Relaxed structures from a DFT study of an ordered monolayer of the sulfonic acid C18H38O3S (R-SO3H → RSO3* + H*, R = octadecyl, H* on a surface anion) on bare β-Ga2O3(010)

They can include metastable forms, forms that only their symmetry keeps from distorting, and reference structures, such as a clean host or a free molecule. Many lattices were held, and may come from another functional. Learned potentials proposed many of the starting structures, and made any amorphous part.

A slab (54 C, 24 Ga, 114 H, 45 O and 3 S atoms), relaxed in rev-vdW-DF2 with the first 20 atoms held:
240
Lattice="2.8843 11.8541 0 -5.7975 0 0 0 0 54" pbc="T T F"
O -4.342 0.069 1.014
O -4.298 3.641 1.036
O -1.664 3.983 1
O -1.263 7.878 1.001
O 1.372 8.219 1.036
O 1.416 11.791 1.014
Ga -4.383 1.8 1.404
Ga -0.049 4.481 1.366
Ga -2.877 7.38 1.366
Ga 1.456 10.06 1.404
Ga -1.458 0.983 2.488
Ga -2.792 4.064 2.471
Ga -0.135 7.796 2.471
Ga -1.469 10.877 2.488
O 0.099 5.854 2.574
O -3.025 6.006 2.574
O 0.068 2.008 2.723
O -2.979 2.07 2.684
O 0.053 9.79 2.684
O -2.995 9.852 2.723
O -1.5 0.023 4.136
O -1.625 4.067 4.117
O -1.301 7.791 4.114
O 1.291 7.972 4.142
O -1.432 11.844 4.134
O -4.22 3.888 4.151
Ga 0.006 4.915 4.221
Ga -2.934 6.95 4.205
Ga 1.528 9.948 4.249
Ga -4.463 1.916 4.252
Ga -1.448 1.039 5.679
O -3.016 2.077 5.715
Ga -2.777 4.053 5.677
O -2.983 5.952 5.744
Ga -0.146 7.804 5.674
O 0.081 9.788 5.696
Ga -1.487 10.821 5.673
O 0.147 1.952 5.765
O 0.052 5.904 5.765
O -3.083 9.912 5.76
O -1.536 4.045 7.248
O -1.4 7.851 7.229
O 1.284 7.988 7.222
O -1.543 0.038 7.256
Ga -4.393 1.899 7.273
O -4.221 3.879 7.268
Ga -2.982 6.941 7.317
Ga 1.444 9.957 7.268
O -1.4 11.813 7.257
Ga 0.052 4.979 7.399
O -3.022 2.137 8.741
Ga -2.71 4.001 8.728
Ga -0.228 7.83 8.745
O 0.073 9.699 8.712
Ga -1.557 1.053 8.796
O 0.128 1.759 8.754
O -3.091 10.067 8.759
Ga -1.406 10.757 8.773
O -3.123 5.85 8.862
O 0.173 6.044 8.909
H -4.149 5.94 9.11
H 0.464 2.374 9.471
H -3.407 9.432 9.482
O 0.897 3.724 10.298
O 1.902 8.201 10.339
O -1.566 3.945 10.383
O -1.444 8.069 10.378
O -1.261 11.686 10.448
O -1.69 0.129 10.46
S -0.301 3.739 11.177
S -2.714 7.804 11.156
S -0.018 11.694 11.32
H -0.383 6.019 11.738
O -2.813 6.482 11.73
H -3.485 2.058 11.769
O -0.391 2.522 11.972
H -2.785 9.985 12.021
O 0.176 10.493 12.08
C -0.137 5.111 12.308
C -3.135 1.226 12.403
C -2.639 8.998 12.492
H 0.937 5.137 12.562
H -2.117 1.465 12.754
H -1.613 8.957 12.89
H 1.116 8.589 13.05
H -5.107 0.726 13.129
H -2.08 4.763 13.159
C -4.098 0.897 13.54
C -1.045 4.888 13.516
C 2.092 8.714 13.546
H -4.322 2.999 14.013
H -0.758 3.948 14.016
H -1.165 6.997 14.01
H 1.883 10.813 14.024
H -0.891 11.824 14.046
H -3.477 7.764 14.057
C -4.143 2.048 14.548
C -1.01 6.033 14.528
C 1.998 9.854 14.563
H -0.112 9.616 14.943
H -3.154 2.149 15.04
H -0.011 6.095 15.005
H -0.416 1.796 15.093
H -3.075 5.779 15.082
H -2.852 9.931 15.133
C 0.827 9.681 15.529
C -5.229 1.847 15.602
C -2.092 5.842 15.592
H 0.608 11.781 16.021
H -5.093 0.864 16.095
H -1.952 4.861 16.087
H 0.92 8.714 16.061
H 0.451 3.935 16.169
H -2.237 7.928 16.16
C 0.71 10.813 16.55
C 0.534 2.946 16.662
C -2.151 6.94 16.652
H -1.406 10.581 16.945
H 1.534 6.705 17.048
H -1.574 2.759 17.106
H 1.654 10.887 17.127
H -4.299 2.963 17.208
H -1.197 6.967 17.215
C -0.459 10.635 17.519
C -3.317 6.752 17.624
C -0.612 2.776 17.658
H -0.365 9.657 18.031
H -3.547 0.871 18.054
H -0.532 1.785 18.147
H -3.224 5.768 18.124
H -0.729 4.86 18.239
H -3.511 8.836 18.178
C -0.563 11.745 18.563
C -0.664 3.867 18.726
C -3.424 7.851 18.678
H 0.253 7.614 19.044
H -2.677 11.512 18.966
H -2.782 3.685 19.127
H 0.386 11.8 19.134
H 0.289 3.874 19.293
H -2.484 7.894 19.263
C -1.727 11.554 19.535
C 1.193 7.659 19.63
C -1.831 3.699 19.698
H -1.632 10.569 20.032
H -4.796 1.783 20.101
H 1.28 6.674 20.13
H -1.762 2.708 20.187
H 0.983 9.742 20.187
H -1.967 5.782 20.276
C -4.705 0.797 20.596
C 1.078 8.757 20.686
C -1.9 4.79 20.765
H -1.023 0.572 20.995
H -1.039 8.51 21.068
H -3.755 0.835 21.167
H -4.02 4.597 21.153
H -0.951 4.804 21.339
H 2.022 8.806 21.267
C -0.073 0.604 21.566
C -0.094 8.557 21.646
C -3.072 4.616 21.728
H -0.242 2.685 22.143
H 0.001 7.571 22.142
H -2.898 11.469 22.056
H -3.001 3.625 22.219
H -0.301 10.637 22.212
H -3.228 6.698 22.306
C -0.16 1.695 22.633
C -0.203 9.651 22.707
C -3.152 5.707 22.795
H -2.278 1.481 23.024
H -2.318 9.401 23.097
H -5.009 1.723 23.206
H 0.526 5.498 23.181
H 0.743 9.698 23.283
H -2.205 5.728 23.37
C -1.33 1.506 23.598
C -1.371 9.446 23.671
C -4.324 5.522 23.758
H -1.249 0.514 24.085
H -1.495 3.585 24.186
H -4.247 4.531 24.246
H -1.273 8.459 24.164
H -1.575 11.525 24.245
H 1.298 7.601 24.341
C -1.416 2.592 24.67
C -1.477 10.537 24.736
C 1.385 6.61 24.827
H -3.536 2.381 25.055
H 2.206 10.289 25.131
H -0.47 2.614 25.246
H -0.731 6.38 25.22
H -0.529 10.581 25.31
H -3.464 6.638 25.4
C -2.589 2.398 25.631
C -2.643 10.33 25.703
C 0.217 6.411 25.793
H -2.511 1.402 26.108
H -2.761 4.471 26.241
H -2.545 9.34 26.19
H 0.066 0.551 26.287
H 0.306 5.418 26.277
H 0.024 8.485 26.384
C -2.676 3.473 26.715
C -2.743 11.416 26.773
C 0.123 7.493 26.868
H -4.793 3.258 27.11
H 0.943 11.17 27.183
H -1.726 3.492 27.285
H -1.988 7.236 27.271
H -1.791 11.458 27.339
H 1.074 7.529 27.434
C -3.842 3.262 27.68
C 1.896 11.202 27.748
C -1.038 7.281 27.84
H -3.762 2.256 28.137
H 1.996 10.208 28.225
H -4.005 5.318 28.33
H -0.933 6.292 28.326
H -1.179 1.415 28.353
H -1.248 9.352 28.424
C -1.08 0.423 28.831
C -3.921 4.314 28.787
C -1.143 8.365 28.913
H -0.252 4.08 29.206
H -3.205 0.169 29.26
H -3.269 8.103 29.333
H -0.129 0.453 29.395
H -2.97 4.318 29.352
H -0.195 8.408 29.481
C 0.71 4.08 29.746
C -2.242 0.195 29.798
C -2.309 8.137 29.875
H -4.995 3.104 30.251
H 0.749 11.087 30.325
H -2.2 7.179 30.41
H 0.658 4.859 30.523
H -2.304 0.991 30.557
H -2.379 8.938 30.628

A slab (54 C, 24 Ga, 114 H, 45 O and 3 S atoms), relaxed in rev-vdW-DF2 with the first 20 atoms held:
240
Lattice="2.8843 11.8541 0 -5.7975 0 0 0 0 54" pbc="T T F"
O -4.342 0.069 1.014
O -4.298 3.641 1.036
O -1.664 3.983 1
O -1.263 7.878 1.001
O 1.372 8.219 1.036
O 1.416 11.791 1.014
Ga -4.383 1.8 1.404
Ga -0.049 4.481 1.366
Ga -2.877 7.38 1.366
Ga 1.456 10.06 1.404
Ga -1.458 0.983 2.488
Ga -2.792 4.064 2.471
Ga -0.135 7.796 2.471
Ga -1.469 10.877 2.488
O 0.099 5.854 2.574
O -3.025 6.006 2.574
O 0.068 2.008 2.723
O -2.979 2.07 2.684
O 0.053 9.79 2.684
O -2.995 9.852 2.723
O -1.497 0.029 4.133
O -1.625 4.066 4.115
O -1.305 7.792 4.103
O 1.291 7.966 4.148
O -1.433 11.84 4.137
O -4.221 3.89 4.158
Ga 0.006 4.919 4.226
Ga -2.935 6.942 4.208
Ga 1.533 9.952 4.246
Ga -4.467 1.915 4.257
Ga -1.457 1.054 5.668
O -3.039 2.069 5.713
Ga -2.769 4.049 5.683
Ga -0.153 7.806 5.659
O 0.11 9.792 5.688
Ga -1.469 10.809 5.674
O 0.146 1.953 5.78
O 0.022 5.898 5.78
O -2.982 5.955 5.757
O -3.073 9.912 5.751
O -1.536 0.049 7.237
O -1.583 3.92 7.245
O -1.395 7.984 7.178
Ga -4.398 1.884 7.283
O -4.258 3.897 7.282
Ga -2.93 6.976 7.313
O 1.306 7.973 7.257
Ga 1.479 9.974 7.258
O -1.39 11.799 7.259
Ga -0.032 4.935 7.405
Ga -2.888 3.991 8.742
Ga -0.155 7.875 8.688
O 0.136 9.737 8.71
Ga -1.561 1.07 8.77
O 0.151 1.707 8.801
O -3.051 2.101 8.767
O -2.721 5.885 8.839
O -3.061 10.063 8.76
Ga -1.376 10.741 8.778
O -0.177 6.061 8.859
H -1.689 5.963 9.035
H -3.375 9.426 9.481
H -5.239 1.753 9.699
O -4.536 4.096 10.096
O -1.232 3.868 10.215
O -1.606 0.104 10.422
O -1.398 8.182 10.353
O 1.951 8.176 10.366
O -1.178 11.681 10.467
S 0.076 3.766 10.927
S -2.632 7.817 11.147
S 0.093 11.645 11.303
O 0.215 2.435 11.535
H -0.176 5.938 11.727
O -2.626 6.475 11.687
H -3.235 2.028 11.844
O 0.282 10.422 12.028
H -2.755 9.963 12.097
C 0.071 4.987 12.226
C -2.937 1.149 12.438
C -2.595 8.96 12.528
H 1.119 5.037 12.569
H -1.905 1.296 12.805
H -1.923 4.538 12.895
H -1.572 8.917 12.936
H 1.162 8.498 13.046
H -4.93 0.675 13.095
C -0.916 4.637 13.334
C -3.934 0.824 13.546
C -3.666 8.613 13.559
H -0.649 3.662 13.779
H -1.088 6.702 13.944
H -3.428 7.643 14.027
H -0.76 11.733 14.039
H -4.199 2.908 14.075
H 1.896 10.686 14.129
C -0.946 5.714 14.42
C -4.01 1.944 14.583
C 2.013 9.704 14.626
H -3.031 5.449 14.9
H 0.034 5.757 14.937
H -0.1 9.44 14.98
H -0.285 1.613 15.088
H -3.032 2.047 15.095
H -2.843 9.762 15.209
C -2.062 5.481 15.437
C -5.108 1.682 15.613
C 0.835 9.484 15.574
H -1.942 4.483 15.902
H -4.949 0.69 16.081
H -2.201 7.549 16.065
H 0.928 8.495 16.064
H 0.616 11.562 16.148
H 0.48 3.747 16.233
C -2.127 6.547 16.531
C 0.709 10.573 16.64
C 0.6 2.75 16.701
H -4.244 6.329 16.916
H -1.411 10.332 17.006
H -1.502 2.465 17.123
H -1.176 6.551 17.1
H 1.648 10.619 17.228
H -4.238 2.791 17.256
C -3.297 6.349 17.494
C -0.47 10.365 17.591
C -0.546 2.508 17.683
H -3.219 5.353 17.973
H -3.465 8.423 18.094
H -0.383 9.372 18.073
H -3.557 0.585 18.186
H -0.428 1.51 18.151
H -0.743 4.573 18.301
C -3.391 7.427 18.573
C -0.581 11.445 18.667
C -0.647 3.574 18.772
H 0.285 7.207 18.939
H -2.699 11.201 19.045
H -2.762 3.318 19.155
H -2.448 7.446 19.156
H 0.363 11.48 19.248
H 0.3 3.604 19.347
C 1.227 7.23 19.524
C -1.754 11.231 19.624
C -1.816 3.353 19.732
H 1.304 6.235 20.006
H 1.044 9.305 20.121
H -1.664 10.236 20.101
H -4.83 1.448 20.229
H -1.72 2.357 20.208
H -2.008 5.424 20.334
C 1.125 8.309 20.601
C -4.743 0.452 20.705
C -1.923 4.428 20.812
H -0.995 8.08 20.969
H -1.064 0.213 21.081
H -4.043 4.189 21.179
H -3.73 8.335 21.184
H -3.799 0.48 21.286
H -0.981 4.457 21.396
C -0.053 8.106 21.553
C -0.119 0.24 21.661
C -3.101 4.219 21.763
H 0.028 7.111 22.033
H -2.945 11.098 22.137
H -3.016 3.224 22.243
H -0.239 10.179 22.152
H -0.305 2.312 22.267
H -3.292 6.292 22.358
C -0.157 9.183 22.631
C -0.222 1.315 22.743
C -3.209 5.297 22.84
H -2.277 8.95 22.998
H -2.342 1.076 23.111
H 0.468 5.062 23.205
H 0.785 9.209 23.215
H -5.077 1.34 23.325
H -2.268 5.326 23.425
C -1.335 8.977 23.583
C -1.4 1.106 23.695
C -4.388 5.09 23.789
H -1.252 7.982 24.062
H -1.314 0.112 24.175
H -1.523 11.05 24.182
H -1.596 3.179 24.293
H -4.304 4.096 24.27
H 1.218 7.164 24.386
C -1.44 10.055 24.661
C -1.508 2.184 24.773
C 1.303 6.169 24.866
H 2.236 9.828 25.032
H -3.627 1.942 25.145
H -0.818 5.937 25.238
H -0.498 10.081 25.244
H -0.565 2.216 25.355
H -3.553 6.198 25.449
C -2.618 9.848 25.613
C -2.683 1.973 25.727
C 0.126 5.961 25.819
H -2.537 8.85 26.087
H -5.686 0.063 26.228
H -2.594 0.977 26.204
H -2.887 4.043 26.331
H 0.21 4.964 26.295
H -0.062 8.031 26.427
C -2.714 10.919 26.699
C -2.79 3.048 26.808
C 0.026 7.034 26.903
H 0.965 10.693 27.09
H -4.904 2.794 27.197
H -2.092 6.804 27.289
H -1.767 10.941 27.273
H -1.843 3.082 27.382
H 0.973 7.059 27.478
C 1.915 10.703 27.662
C -3.956 2.826 27.771
C -1.143 6.821 27.863
H 1.999 9.699 28.121
H -3.857 1.831 28.245
H -1.147 0.906 28.305
H -1.057 5.821 28.331
H -4.162 4.89 28.385
H -1.319 8.883 28.488
C 1.828 11.758 28.765
C -4.062 3.896 28.859
C -1.235 7.885 28.957
H -0.299 11.512 29.185
H -0.392 3.636 29.272
H 2.779 11.77 29.331
H -3.114 3.928 29.43
H -3.368 7.658 29.364
H -0.289 7.899 29.53
C 0.663 11.519 29.725
C 0.568 3.658 29.817
C -2.409 7.66 29.91
H 0.762 10.546 30.233
H -5.125 2.691 30.336
H -2.321 6.687 30.423
H -2.278 0.446 30.5
H 0.5 4.447 30.582
H -2.465 8.444 30.681

A slab (54 C, 24 Ga, 114 H, 45 O and 3 S atoms), relaxed in rev-vdW-DF2 with the first 20 atoms held:
240
Lattice="2.8843 11.8541 0 -5.7975 0 0 0 0 54" pbc="T T F"
O -4.342 0.069 1.014
O -4.298 3.641 1.036
O -1.664 3.983 1
O -1.263 7.878 1.001
O 1.372 8.219 1.036
O 1.416 11.791 1.014
Ga -4.383 1.8 1.404
Ga -0.049 4.481 1.366
Ga -2.877 7.38 1.366
Ga 1.456 10.06 1.404
Ga -1.458 0.983 2.488
Ga -2.792 4.064 2.471
Ga -0.135 7.796 2.471
Ga -1.469 10.877 2.488
O 0.099 5.854 2.574
O -3.025 6.006 2.574
O 0.068 2.008 2.723
O -2.979 2.07 2.684
O 0.053 9.79 2.684
O -2.995 9.852 2.723
O -1.499 0.02 4.133
O -4.22 3.887 4.148
O -1.628 4.067 4.118
O -1.303 7.793 4.113
O 1.292 7.974 4.144
O -1.431 11.841 4.138
Ga 0.005 4.912 4.213
Ga -2.935 6.948 4.211
Ga -4.459 1.914 4.252
Ga 1.533 9.947 4.251
Ga -1.444 1.04 5.672
O -3.012 2.074 5.708
Ga -2.781 4.054 5.68
O 0.054 5.908 5.749
Ga -0.147 7.807 5.672
O 0.084 9.788 5.704
Ga -1.483 10.824 5.684
O 0.152 1.949 5.767
O -2.983 5.955 5.756
O -3.079 9.913 5.763
O -1.537 0.036 7.247
O -1.537 4.046 7.246
O -1.398 7.848 7.233
O 1.293 7.993 7.234
Ga -4.384 1.9 7.277
O -4.211 3.877 7.252
Ga -2.978 6.933 7.343
Ga 1.452 9.956 7.272
O -1.394 11.815 7.272
Ga 0.057 4.966 7.366
O -3.004 2.138 8.724
Ga -2.704 4.001 8.739
Ga -0.226 7.82 8.74
O 0.076 9.694 8.738
Ga -1.532 1.066 8.773
O 0.14 1.787 8.763
O -3.08 10.097 8.765
Ga -1.385 10.779 8.804
O -3.122 5.842 8.896
O 0.199 6.033 8.863
H -4.176 5.926 9.093
H 0.442 2.446 9.468
H -3.428 9.501 9.497
O -4.862 3.712 10.263
O -1.697 0.118 10.437
O -1.52 3.873 10.386
O -1.408 7.891 10.377
O 1.941 8.19 10.367
O -1.27 11.713 10.477
S -0.216 4.113 11.122
S -2.637 8.124 11.212
S -2.938 0.199 11.311
O -0.092 5.416 11.727
H -3.117 5.872 11.678
O -3.109 1.458 11.98
H -0.44 1.924 11.959
O -2.48 9.313 12.036
H -0.024 9.807 11.981
C -2.822 6.728 12.306
C -0.219 2.894 12.435
C 0.17 10.753 12.511
H -1.815 6.535 12.707
H -4.967 2.867 12.774
H 1.238 10.788 12.791
H 0.966 7.217 12.927
H -2.207 3.315 13.153
H -1.804 11.156 13.266
C -3.848 7.043 13.394
C -1.189 3.215 13.562
C -0.792 10.998 13.674
H -4.178 4.957 13.881
H -3.555 7.971 13.915
H -0.92 4.183 14.019
H -1.279 1.126 14.128
H -0.978 8.885 14.109
H -3.39 0.07 14.198
C -3.958 5.904 14.409
C -1.171 2.11 14.624
C -0.848 9.832 14.662
H -2.981 5.76 14.913
H -0.223 6.26 14.946
H -0.183 2.089 15.127
H -3.258 2.272 15.136
H -2.95 10.075 15.06
H 0.109 9.752 15.214
C 0.757 6.166 15.457
C -2.008 10.016 15.642
C -2.281 2.272 15.66
H 0.939 7.146 15.941
H 0.544 4.092 16.045
H -2.199 3.265 16.143
H -2.241 7.929 16.18
H -1.908 10.993 16.154
H -2.311 0.185 16.253
C 0.672 5.08 16.529
C -2.285 1.183 16.734
C -2.132 8.909 16.686
H -1.426 5.352 16.983
H -4.408 1.292 17.123
H -4.161 5.024 17.072
H 1.549 9.177 17.057
H -1.333 1.216 17.301
H -1.193 8.844 17.27
C -0.462 5.303 17.529
C -3.308 9.126 17.641
C -3.462 1.313 17.701
H -0.342 6.293 18.011
H -0.629 3.227 18.122
H -3.205 10.115 18.129
H -3.431 2.308 18.186
H -3.545 7.054 18.227
H -0.657 11.083 18.293
C -0.544 4.22 18.605
C -3.436 8.044 18.712
C -3.506 0.227 18.774
H -2.659 4.437 19.005
H -5.634 0.368 19.136
H 0.247 8.319 19.09
H 0.408 4.195 19.173
H -2.494 7.991 19.293
H -2.564 0.246 19.358
C -1.709 4.413 19.575
C -4.694 0.38 19.724
C 1.191 8.274 19.669
H -1.626 5.406 20.06
H 1.296 9.267 20.148
H -4.654 1.379 20.202
H -1.862 2.335 20.165
H 0.973 6.204 20.268
H -1.932 10.157 20.33
C -1.793 3.329 20.649
C 1.072 7.198 20.747
C -1.879 11.157 20.805
H -3.915 3.525 21.022
H -1.044 7.457 21.124
H -0.848 3.314 21.229
H 1.792 11.338 21.165
H -3.782 7.157 21.328
H -0.938 11.162 21.39
C -2.972 3.512 21.604
C -0.1 7.418 21.704
C 2.733 11.338 21.752
H -2.905 4.507 22.086
H -0.095 0.484 22.225
H -3.125 1.435 22.201
H -0.003 8.411 22.185
H -0.299 5.345 22.296
H -3.218 9.266 22.368
C -3.058 2.431 22.681
C -0.211 6.338 22.779
C -3.151 10.267 22.839
H 0.616 2.629 23.049
H -2.331 6.574 23.151
H 0.523 10.479 23.201
H -2.115 2.419 23.264
H 0.731 6.305 23.363
H -2.209 10.261 23.423
C -4.239 2.619 23.633
C -1.388 6.545 23.733
C 1.464 10.466 23.787
H -4.172 3.617 24.11
H -4.401 0.546 24.24
H -1.302 7.539 24.215
H -1.574 4.47 24.326
H 1.536 11.465 24.26
H 1.29 8.396 24.399
C -4.326 1.544 24.715
C -1.49 5.464 24.808
C 1.368 9.395 24.872
H -0.65 1.754 25.094
H -3.61 5.69 25.186
H -0.753 9.621 25.241
H -3.381 1.531 25.294
H -0.546 5.436 25.389
H -3.487 9.378 25.455
C 0.296 1.743 25.672
C -2.665 5.667 25.765
C 0.19 9.602 25.823
H 0.37 2.742 26.144
H -2.583 6.664 26.242
H 0.27 10.601 26.295
H -2.785 11.527 26.291
H -2.847 3.595 26.37
H 0.004 7.534 26.44
C -5.587 0.673 26.761
C -2.759 4.592 26.846
C 0.091 8.533 26.911
H -1.907 0.887 27.155
H 0.922 4.816 27.24
H -4.637 0.659 27.332
H -2.027 8.764 27.29
H -1.81 4.567 27.418
H 1.036 8.512 27.488
C -0.956 0.882 27.726
C -3.925 4.802 27.811
C -1.081 8.75 27.868
H -0.877 1.886 28.186
H -3.841 5.802 28.278
H -0.996 9.752 28.33
H -4.096 2.739 28.439
H 1.766 10.677 28.367
H -1.262 6.691 28.505
C 1.849 11.68 28.828
C -4.012 3.738 28.907
C -1.178 7.693 28.968
H -3.165 0.051 29.247
H -0.345 3.968 29.319
H -3.311 7.927 29.362
H 2.799 11.674 29.394
H -3.063 3.727 29.477
H -0.234 7.681 29.545
C -2.203 0.053 29.787
C 0.615 3.964 29.863
C -2.355 7.928 29.913
H -2.114 1.028 30.295
H 0.704 4.936 30.376
H -2.269 8.904 30.418
H 0.559 3.179 30.633
H 0.631 11.126 30.562
H -2.417 7.15 30.691

A slab (54 C, 24 Ga, 114 H, 45 O and 3 S atoms), relaxed in rev-vdW-DF2 with the first 20 atoms held:
240
Lattice="2.8843 11.8541 0 -5.7975 0 0 0 0 54" pbc="T T F"
O -4.342 0.069 1.014
O -4.298 3.641 1.036
O -1.664 3.983 1
O -1.263 7.878 1.001
O 1.372 8.219 1.036
O 1.416 11.791 1.014
Ga -4.383 1.8 1.404
Ga -0.049 4.481 1.366
Ga -2.877 7.38 1.366
Ga 1.456 10.06 1.404
Ga -1.458 0.983 2.488
Ga -2.792 4.064 2.471
Ga -0.135 7.796 2.471
Ga -1.469 10.877 2.488
O 0.099 5.854 2.574
O -3.025 6.006 2.574
O 0.068 2.008 2.723
O -2.979 2.07 2.684
O 0.053 9.79 2.684
O -2.995 9.852 2.723
O -1.491 0.025 4.142
O -4.219 3.885 4.147
O -1.623 4.06 4.098
O -1.299 7.804 4.107
O -1.435 11.822 4.147
Ga -4.456 1.898 4.248
Ga 0.006 4.91 4.204
Ga -2.93 6.952 4.217
O 1.293 7.977 4.159
Ga 1.538 9.954 4.259
Ga -2.787 4.058 5.646
Ga -1.443 1.043 5.689
O -3.031 2.045 5.689
O 0.05 5.898 5.748
Ga -0.146 7.808 5.665
O 0.115 9.806 5.72
Ga -1.475 10.807 5.697
O 0.156 1.951 5.762
O -2.958 5.971 5.76
O -3.075 9.9 5.781
O -4.231 3.9 7.221
O -1.58 3.901 7.171
O -1.334 7.926 7.212
O -1.443 0.064 7.299
Ga -4.381 1.884 7.261
Ga -0.023 4.862 7.3
O 1.319 7.952 7.287
Ga 1.483 9.974 7.298
O -1.462 11.799 7.298
Ga -2.894 6.929 7.384
O -3.042 2.082 8.664
O 0.089 2.125 8.721
Ga -2.856 4.035 8.664
Ga -0.067 7.87 8.686
O 0.139 9.809 8.727
Ga -1.49 1.18 8.779
O -0.168 5.927 8.835
O -2.976 9.773 8.763
Ga -1.401 10.745 8.814
O -2.765 5.872 8.862
H -1.175 5.857 9.074
H 0.479 2.554 9.523
H -3.306 9.32 9.575
O -1.292 0.161 10.396
O -1.169 8.011 10.432
O -1.72 11.812 10.412
O -1.791 3.733 10.457
O -4.199 3.79 10.479
O 1.211 7.901 10.505
S 2.807 11.685 11.238
S -2.999 3.614 11.362
S -0.002 7.761 11.374
H 0.344 2.02 11.943
H -2.715 5.879 11.87
O -3.127 10.393 11.857
H 0.206 10.011 12.026
O -2.989 2.392 12.146
O -0.091 6.52 12.108
C 0 1.113 12.466
C -2.973 5.001 12.487
C -0.043 9.087 12.573
H -1.057 1.262 12.75
H -4.017 5.116 12.824
H -1.095 9.141 12.902
H -0.981 4.62 13.21
H -3.877 0.556 13.271
H 1.932 8.636 13.307
C -4.897 0.746 13.64
C -1.992 4.756 13.63
C 0.923 8.802 13.72
H -4.704 2.847 14.127
H -1.818 6.864 14.099
H -2.376 11.674 14.117
H -2.262 3.821 14.15
H 0.623 7.866 14.221
H 1.153 10.901 14.215
C -1.966 5.909 14.636
C -4.863 1.89 14.658
C 0.975 9.942 14.738
H 0.119 5.682 15.132
H -2.947 5.983 15.148
H -2.784 1.644 15.163
H -0.049 1.973 15.162
H -0.007 10.044 15.242
H -2.75 9.638 15.257
C -3.756 1.706 15.693
C -0.852 5.725 15.667
C 2.072 9.718 15.779
H -3.881 0.735 16.211
H -3.603 3.805 16.21
H -0.966 4.74 16.162
H -0.705 7.81 16.243
H 1.919 8.738 16.271
H 2.265 11.8 16.351
C -3.694 2.83 16.728
C -0.793 6.819 16.732
C 2.157 10.813 16.842
H -1.583 2.63 17.148
H 1.319 6.602 17.148
H -4.652 2.874 17.285
H -1.75 6.845 17.291
H -1.533 10.555 17.256
H 1.202 10.86 17.401
C -2.537 2.664 17.712
C 0.365 6.63 17.713
C -2.485 10.603 17.821
H -2.621 1.682 18.217
H 0.277 5.637 18.197
H -2.376 4.754 18.262
H 0.526 8.708 18.308
H -2.591 9.615 18.31
H -5.18 0.828 18.401
C -2.46 3.769 18.763
C 0.447 7.713 18.789
C -2.383 11.692 18.889
H -0.344 3.558 19.16
H -3.232 7.493 19.174
H -3.41 3.802 19.333
H -0.264 11.459 19.267
H -0.5 7.733 19.364
H 2.471 11.727 19.469
C -1.293 3.588 19.733
C 1.619 7.518 19.751
C -1.208 11.492 19.847
H -1.375 2.599 20.225
H 1.538 6.525 20.235
H -1.122 5.669 20.308
H 1.79 9.595 20.343
H -1.294 10.501 20.334
H -3.908 1.716 20.429
C -1.205 4.679 20.798
C 1.711 8.601 20.826
C -3.99 0.725 20.917
H 0.912 4.459 21.185
H -1.966 8.381 21.206
H -1.87 0.501 21.293
H -2.153 4.707 21.373
H 0.766 8.625 21.404
H -4.933 0.756 21.499
C -0.035 4.486 21.761
C -2.912 8.407 21.785
C -2.814 0.529 21.873
H -0.118 3.494 22.246
H 0.143 6.563 22.35
H -2.993 7.415 22.271
H -2.739 10.485 22.37
H -0.011 11.391 22.36
H -2.634 2.607 22.457
C 0.058 5.57 22.833
C -2.716 1.615 22.944
C -2.819 9.493 22.856
H -3.623 5.34 23.218
H -0.699 9.273 23.239
H -0.597 1.39 23.324
H -0.889 5.598 23.409
H 2.033 9.519 23.434
H -3.66 1.644 23.524
C 1.228 5.369 23.795
C -1.645 9.301 23.816
C -1.542 1.419 23.903
H -4.655 4.375 24.277
H -1.727 8.31 24.305
H -1.626 0.428 24.39
H 1.415 7.443 24.39
H -1.47 11.381 24.397
H -1.355 3.497 24.487
C 1.325 6.449 24.871
C -1.554 10.39 24.885
C -1.446 2.506 24.973
H -2.356 6.213 25.257
H 0.565 10.17 25.276
H -5.127 2.272 25.369
H 0.378 6.479 25.446
H -2.394 2.539 25.547
H -2.501 10.418 25.46
C -3.303 6.241 25.833
C -0.384 10.196 25.85
C -0.279 2.304 25.94
H -3.392 5.245 26.309
H -0.468 9.204 26.334
H -3.087 0.419 26.438
H -0.371 1.311 26.424
H -3.112 8.312 26.44
H -0.085 4.378 26.533
C -3.206 7.315 26.915
C -0.298 11.281 26.923
C -0.187 3.386 27.015
H -1.092 7.074 27.311
H 1.813 11.048 27.338
H -3.874 3.142 27.429
H 1.641 7.344 27.485
H -1.253 11.313 27.485
H -1.14 3.422 27.579
C -2.042 7.099 27.882
C 0.858 11.077 27.901
C -4.829 3.171 27.992
H -2.135 6.101 28.353
H 0.762 10.083 28.38
H -1.844 1.292 28.502
H -4.929 2.176 28.465
H -1.851 9.162 28.501
H 1.166 5.235 28.608
C -1.942 0.3 28.982
C -1.947 8.166 28.973
C -4.739 4.241 29.081
H -5.616 0.057 29.421
H 0.18 7.912 29.39
H -2.897 0.329 29.542
H -2.619 3.969 29.522
H -2.897 8.191 29.541
H 0.103 4.273 29.638
C -0.781 7.933 29.933
C -0.784 0.077 29.954
C -3.585 4.001 30.054
H -0.884 6.966 30.454
H 1.996 10.967 30.479
H -3.703 3.038 30.578
H -0.731 0.871 30.715
H -0.716 8.723 30.698
H -3.52 4.794 30.816
